gas-phase negative ion formation via e⁻ + BOI → BO + I⁻
functional: r²SCAN-D4//ωB97X-D3(BJ)
remark: not checked against measurements
0 K thermochemical limit for the reaction: 0.53 eV

gas-phase electron-impact dissociative ionization e + CoOF2 → CoF2⁺ + O + 2e
functional: PBE0-D3(BJ)//ωB97X-D3(BJ)
remark: not checked against measurements
0 K thermochemical limit for the reaction: 12.70 eV

gas-phase dissociative ionization e⁻ + SnMe2Br2 → SnMe2Br⁺ + Br + 2 e⁻
functional: PBE0-D3(BJ)//ωB97X-D3(BJ)
remark: not checked against measurements
0 K thermochemical limit for the reaction: 10.35 eV

gas-phase ion-pair dissociation e⁻ + CH3Cl → CH2Cl⁺ + H⁻ + e⁻
functional: r²SCAN-D4//ωB97X-D3(BJ)
remark: not checked against measurements
0 K thermochemical limit for the reaction: 12.23 eV

gas-phase negative ion formation via e⁻ + WClBr3 → WBr3 + Cl⁻
functional: r²SCAN-D4//ωB97X-D3(BJ)
remark: not checked against measurements
0 K thermochemical limit for the reaction: 0.51 eV

gas-phase negative ion formation via e⁻ + LaOF → LaO + F⁻
functional: ωB97M-V//ωB97X-D3(BJ)
remark: not checked against measurements
0 K thermochemical limit for the reaction: 2.87 eV

gas-phase ion-pair dissociation e⁻ + SbOBr → SbBr⁺ + O⁻ + e⁻
functional: B2GP-PLYP-D3(BJ)//ωB97X-D3(BJ)
remark: not checked against measurements
0 K thermochemical limit for the reaction: 11.28 eV

gas-phase ion-pair formation e⁻ + Fe(dmbd)(CO)2 → Fe(dmbd)(CO)⁻ + CO⁺ + e⁻, dmbd: 2,3-dimethylbutadiene
functional: PBE0-D3(BJ)//ωB97X-D3(BJ)
remark: not checked against measurements; a ground state's spin is unsure
0 K thermochemical limit for the reaction: 14.35 eV

the gas-phase dissociative ionization e⁻ + Si(iBu)Cl3 → SiCl3 + iBu⁺ (rearranged) + 2 e⁻
functional: PBE0-D3(BJ)//ωB97X-D3(BJ)
remark: not checked against measurements
0 K thermochemical limit for the reaction: 10.16 eV

the gas-phase dissociative electron attachment e⁻ + GeH2(NH2)2 → GeH(NH2)2 + H⁻
functional: CCSD(T)//ωB97X-D3(BJ)
remark: not checked against measurements
0 K thermochemical limit for the reaction: 2.78 eV

gas-phase dissociative ionization e⁻ + WO2(NEtMe)2 → WO2(NEtMe)⁺ (rearranged) + NEtMe + 2 e⁻
functional: ωB97M-V//ωB97X-D3(BJ)
remark: not checked against measurements
0 K thermochemical limit for the reaction: 11.90 eV

the gas-phase dissociative ionization e⁻ + BMeBr → BBr⁺ + CH3 + 2 e⁻
functional: r²SCAN-D4//ωB97X-D3(BJ)
remark: not checked against measurements
0 K thermochemical limit for the reaction: 12.36 eV

ionizing collision of an electron with a free WSF molecule producing WS + F⁺ + 2e
functional: ωB97M-V//ωB97X-D3(BJ)
remark: not checked against measurements; a ground state's spin is unsure
0 K thermochemical limit for the reaction: 23.38 eV

Ga(NCO)⁻ + NCO channel of dissociative attachment to Ga(NCO)2 in the gas phase
functional: CCSD(T)//ωB97X-D3(BJ)
remark: not checked against measurements
0 K thermochemical limit for the reaction: 1.70 eV

gas-phase dissociative ionization e⁻ + Ti(C5Me5)(OMe)2 → Ti(C5Me5)(OMe) + OCH3⁺ (rearranged) + 2 e⁻
functional: r²SCAN-D4//ωB97X-D3(BJ)
remark: not checked against measurements
0 K thermochemical limit for the reaction: 11.89 eV

gas-phase electron-impact dissociative ionization e + CHF2Cl → CF2Cl⁺ + H + 2e
functional: B2GP-PLYP-D3(BJ)//ωB97X-D3(BJ)
remark: this method's mean absolute error is over its lab check's limit
0 K thermochemical limit for the reaction: 12.72 eV

the gas-phase dissociative electron attachment e⁻ + SnH2Ph → SnH2 + Ph⁻
functional: r²SCAN-D4//ωB97X-D3(BJ)
remark: not checked against measurements
0 K thermochemical limit for the reaction: 1.26 eV

gas-phase electron-impact dissociative ionization e + CCl3O → COCl2⁺ + Cl + 2e, parent molecule: trichloromethoxy radical
functional: B2GP-PLYP-D3(BJ)//ωB97X-D3(BJ)
remark: not checked against measurements
0 K thermochemical limit for the reaction: 10.69 eV

the gas-phase dissociative ionization e⁻ + IrI(CO)2 → IrI(CO) + CO⁺ + 2 e⁻
functional: ωB97M-V//ωB97X-D3(BJ)
remark: not checked against measurements; includes a large, rough spin-orbit shift; a ground state's spin is unsure
0 K thermochemical limit for the reaction: 16.41 eV

gas-phase electron-impact dissociative ionization e + AlClBr2 → AlClBr⁺ + Br + 2e
functional: CCSD(T)//ωB97X-D3(BJ)
remark: not checked against measurements
0 K thermochemical limit for the reaction: 11.90 eV

the gas-phase dissociative electron attachment e⁻ + Pt(C2H4)(CO)2 → Pt(C2H4)(CO)⁻ + CO
functional: r²SCAN-D4//ωB97X-D3(BJ)
remark: not checked against measurements
0 K thermochemical limit for the reaction: 0.72 eV

electron-induced heterolytic cleavage of an isolated Si2H4 molecule into SiH2⁺ and SiH2⁻ ions, parent molecule: disilene
functional: ωB97M-V//ωB97X-D3(BJ)
remark: not checked against measurements
0 K thermochemical limit for the reaction: 10.40 eV

ionizing collision of an electron with a free ZrCl4 molecule producing ZrCl3 + Cl⁺ + 2e
functional: ωB97M-V//ωB97X-D3(BJ)
remark: not checked against measurements
0 K thermochemical limit for the reaction: 17.84 eV

gas-phase dissociative electron attachment e⁻ + Al(C5Me5) → Al⁻ + C5Me5
functional: ωB97M-V//ωB97X-D3(BJ)
remark: not checked against measurements
0 K thermochemical limit for the reaction: 3.57 eV